DFT results

r2SCAN meta-GGA run on rhombohedral ZrHfCO (R3m) finished: electronic density of states N(E_F) with SO coupling = 0.24 per eV per atom, SOC-corrected cohesive energy = 7.45 eV atom⁻¹
r2SCAN shifted to the HSE06 gap run on tetragonal TiLi2K2S4 (P4_2/mcm) finished: n(0) = 2.00, electronic part of the relative permittivity (ε_el) = 4.02, refractive index n (λ = 589 nm) = 2.10, Δn (long-wavelength limit) = 0.004, 589 nm birefringence = 0.004, Abbe's number = 14
r2SCAN meta-GGA run on triclinic MoSn2KF8 (P-1), 119Sn Mössbauer spectroscopy finished: δ(Sn) relative to CaSnO3 or SnO2 = 3.51 mm/s, quadrupole splitting ΔE_Q of Sn = 1.76 mm/s, principal EFG component V_zz at the Sn site = -21.1 ×10²¹ V/m², tin electric field gradient (EFG) asymmetry parameter = 0.18
HSE06 hybrid DFT run on monoclinic Pa8CrS17 (C2/m) finished: computed direct band gap = 0.68 eV
r2SCAN+rVV10 run on monoclinic C18H12N6O4Zn (C2) finished: ⟨V_Bader⟩(Zn) = 11.4 Å³, ⟨V_Bader⟩(C) = 9.4 Å³, ⟨V_Bader⟩(O) = 17.2 Å³, ⟨V_Bader⟩(N) = 14.0 Å³, ⟨V_Bader⟩(H) = 6.1 Å³
r2SCAN+rVV10 shifted to the HSE06 gap run on orthorhombic MgTmRbTe3 (Cmcm) (remark: 4f levels left out) finished: computed absorption onset relative to the band gap = 0.15 eV, direct absorption edge (α = 10 μm⁻¹) = 3.15 eV, direct absorption coefficient at 589 nm = 0.00 per μm, ideal solar cell efficiency η (thickness L = 0.5 μm, direct absorption) = 11.1 %
r2SCAN+U run on triclinic vanadium oxydifluoride (P1) finished: net spin moment = 0.0 μB/atom
r2SCAN meta-GGA run on monoclinic AlAu2La2 (C2/m) finished: electronic density of states N(E_F) with SO coupling = 0.83 per eV per atom
r2SCAN meta-GGA run on tetragonal Ir2SrSi2 (P4/nmm) finished: N(E_F) = 0.40 per eV per atom
r2SCAN meta-GGA run on rhombohedral Ni3Cu3Se8 (R-3m) finished: on-site magnetic moment m_Ni = 0.54 μB
r2SCAN meta-GGA run on orthorhombic AuCu6Ge2 (Immm) finished: ΔE_f = 0.1 eV atom⁻¹
r2SCAN meta-GGA run on tetragonal AgPt4Pd5 (P4/mmm) finished: average imaginary part of the interband relative permittivity (800–2500 nm) = 54